DFT results

SiO adsorbed on Ru(10-15)
functional: optB88-vdW//rev-vdW-DF2
remark: the same calculation in rev-vdW-DF2 missed its lab check on binding energies
harmonic free energy of adsorption at 10 Pa (200 °C): -2.76 eV
harmonic free energy of adsorption at 10 Pa (300 °C): -2.51 eV
harmonic free energy of adsorption at 10 Pa (400 °C): -2.26 eV

amorphous indium gallium oxide with an atomic In:Ga ratio of 1:1, In atom (with a share of the trapped electrons; neighbours O at 2.08, 2.14 and 2.16 Å; nearest metal In at 2.73 Å; 2.53 Å from the defect) at interstitial H (charge -1; as a hydroxyl; nearest metals Ga at 2.3 Å, In at 2.5 Å, In at 2.8 Å, In at 3.1 Å and In at 3.4 Å)
functional: DFT (r2SCAN)
remark: not checked against measurements; a learned potential made the glass; metals trap two of the electrons, and in HSE06 such forms are almost never as stable as charge +1; includes a lasting rearrangement of the glass; without the cell's charged background, about 0.2 eV higher per unit of positive charge; with the core hole its sign may differ
initial-state In 1s binding-energy shift (relative to its element's mean in the defect-free film): -0.33 eV
initial-state In 1s binding-energy shift (relative to the same atom without the defect): 0.16 eV

gas-phase electron-impact dissociative ionization WO2Br2 + e⁻ → O⁺ + WOBr2 + 2e⁻
functional: B2GP-PLYP-D3(BJ)//ωB97X-D3(BJ)
remark: not checked against measurements; a ground state's spin is unsure
thermochemical threshold energy at 0 K: 20.96 eV

dissociation of gaseous GeBr into Ge and Br atoms
functional: ωB97M-V//ωB97X-D3(BJ)
remark: not checked against measurements; an atom's spin-orbit lowering may be too small
bond dissociation energy at 0 K: 3.43 eV

a-HfO2 with a surface OH coverage of 6.7 per nm², 1,2-ethanedithiol adsorbed, 1.19 nm² cell
functional: optB88-vdW//r2SCAN+rVV10
remark: not checked against measurements; one patch of a glass that a learned potential made
molecular adsorption energy (negative if bound): -1.27 eV

O vacancy near the interface of ZrO2/SiO2 on Si(001), 0.1 Å into the amorphous SiO2 from interface 1, the upper (001) face of Si against SiO2, at a site bonded to 2 Si
functional: hybrid DFT (HSE06)
remark: one site in one model; shallow levels aren't counted
stable charge across the gap of Si: 0.00 e

Si (elemental silicon), Al-vacancy complex, charge -2, spin 1/2, about C2h symmetry, nucleus: Al with 6 Si at 2.70 to 2.74 Å, part of the defect, 2.73 Å from the atom with the most spin
functional: hybrid DFT (HSE06)
quadrupole coupling eQVzz/h of ²⁷Al: 1.98 MHz
field-gradient asymmetry η: 0.40
net spin on the atom (in its Voronoi cell): 0.017 electrons
net s spin on the atom (in its PAW sphere): -0.007 electrons
net p spin on the atom (in its PAW sphere): -0.010 electrons
net d spin on the atom (in its PAW sphere): 0.012 electrons

a-InGaZnO4 cooled at a rate of 3 × 10¹² K/s, O atom (bonded to 1 In, 2 Ga and 1 Zn; 3.81 Å from the defect) at interstitial H (charge -1; as a hydroxyl; nearest metals Zn at 2.4 Å, Ga at 2.5 Å, In at 2.6 Å, In at 2.7 Å and Zn at 3.0 Å)
functional: HSE06 on r2SCAN geometries
remark: such values missed their lab check; a learned potential made the glass; it may ionize in a larger cell; metals trap two of the electrons, and in HSE06 such forms are almost never as stable as charge +1; includes a lasting rearrangement of the glass
quadrupole coupling C_Q of ¹⁷O: 3.40 MHz

Hf-doped Sr2TiO4 (Ruddlesden-Popper phase, 1 Ti replaced per 4 formula units), stress-free, space group P4/m, the ideal Ruddlesden-Popper cell's axes a ≤ b
functional: DFT (LDA)
remark: not checked against measurements
lattice constant a: 3.868 Å
lattice constant b: 3.868 Å
lattice constant c: 12.530 Å
volume per formula unit: 93.74 Å³
mean bond angle at the anions that join octahedra: 170.8 degrees

a free-standing (112) film of 8 cation layers cut from tetragonal (P42/nmc) Hf0.5Zr0.5O2, indexed on a 3.6 × 3.6 × 5.2 Å cell, Hf and Zr in alternate planes, with 1 × (O replaced by 2 Cl) on each face per 37 Å² cell
functional: LDA on r2SCAN+rVV10 geometries
remark: not checked against measurements; the film left that phase as it relaxed, and what it became depends on the search
excess energy per surface area (mean of both faces, relative to the crystal and free HCl and H2O at 0 K): 0.496 J/m²
energy relative to the bulk monoclinic (P21/c) phase and free HCl and H2O at 0 K: 226.6 meV per cation
magnitude of the difference between its faces' vacuum levels: 0.00 eV

distorted cubic TaN(100) without adsorbates, surface Ta atom (bonded to 5 N, and to C of the adsorbate; 0.6 Å below the adsorbate-free surface's top heavy atom; one of 3 alike) beside intact adsorbed aniline, coverage 0.65 per nm²
functional: r2SCAN ΔSCF on r2SCAN+rVV10 geometries
remark: its lab check passed, but had no case like this; the thin slab distorts; the surface is metastable, as it has a lower form; the slab is probably too thin, so it may be 0.4 eV off
core-level Ta 4f7/2 binding-energy shift (relative to the substrate's own line): -0.12 eV
initial-state part of the Ta 4f7/2 shift (relative to the substrate's own line): -0.23 eV
final-state (screening) part of the Ta 4f7/2 shift (relative to the substrate's own line): 0.11 eV

bare WC(0001), ending in W, bis(ethylcyclopentadienyl)ruthenium adsorbed on a full inhibitor layer of aniline (bound by aniline → C6H6N* + ½ H2; 3.4 per nm²), less one molecule per cell,, 0.88 nm² cell
functional: transition-state theory on r2SCAN+rVV10
remark: not checked against measurements; crowded by its periodic images; with estimated vibrations
Arrhenius activation energy of molecular desorption (250 °C): 1.19 eV
log10 of the prefactor of molecular desorption in s⁻¹ (250 °C): 18.2
log10 of the rate constant of molecular desorption in s⁻¹ (150 °C): 4.0
log10 of the rate constant of molecular desorption in s⁻¹ (250 °C): 6.8
log10 of the rate constant of molecular desorption in s⁻¹ (350 °C): 8.6

amorphous indium gallium oxide with an atomic In:Ga ratio of 1:5, O atom (of those within 4 Å) whose 1s level changes most at an O vacancy (charge 0)
functional: r2SCAN ΔSCF
remark: not checked against measurements; a learned potential made the glass; some sites include a lasting rearrangement of the glass
core-level O 1s binding-energy shift (relative to its element's mean in the defect-free film, mean over 8 sites): 0.08 eV
core-level O 1s binding-energy shift (relative to its element's mean in the defect-free film, lowest of 8 sites): -0.61 eV
core-level O 1s binding-energy shift (relative to its element's mean in the defect-free film, highest of 8 sites): 0.65 eV
scatter (1σ) of the core-level O 1s binding-energy shift (over 8 sites): 0.49 eV
core-level O 1s binding-energy shift (relative to its element's mean in the defect-free film, mean over the 4 sites where it's bonded to 3 Ga): 0.36 eV
core-level O 1s binding-energy shift (relative to its element's mean in the defect-free film, mean over the 3 sites where it's bonded to 1 In and 2 Ga): -0.05 eV

gas-phase dissociation TiCpH3⁻ → TiH3 + Cp⁻
functional: ωB97M-V//ωB97X-D3(BJ)
remark: not checked against measurements; unsure, as CCSD(T) disagrees
dissociation energy at 0 K: 3.27 eV

4H-SiC (P63mc) with a substitutional Sb concentration of 1.0×10²¹/cm³ (2.08% of C lattice sites), periodic array of neutral dopants, site beside 4 Si (hexagonal), at the undoped r2SCAN lattice, site symmetry 3m, no spin-orbit coupling
functional: TASK on r2SCAN geometries
remark: not checked against measurements; another form is close in energy, and other methods may prefer it
number of free electrons per dopant: 1

a-Si3N4 with 4.3 NH2/nm² and 4.3 NH/nm², reaction [C2H4S2]H* + MoCl5 → [C2H4S2]MoCl4* + HCl at a full inhibitor layer of 1,2-ethanedithiol (bound by ethanedithiol + NH2* → C2H5S2* + NH3; 3.4 per nm²), less one molecule per cell,, 1.16 nm² cell, gas at 10 Pa
functional: transition-state theory on rev-vdW-DF2//r2SCAN+rVV10
remark: not checked against measurements; its edge-sharing tetrahedra may be unusually reactive; one patch of a glass that a learned potential made; the reference layer relaxed to a lower form; the slab has a lower form; with estimated vibrations
Arrhenius activation energy of the reaction from the adsorbed state (400 °C): 0.68 eV
log10 of the rate constant of the reaction from the adsorbed state in s⁻¹ (400 °C): 8.1
log10 of the reverse rate constant in s⁻¹ (400 °C): 10.1
log10 of the reaction probability per collision (400 °C): -1.0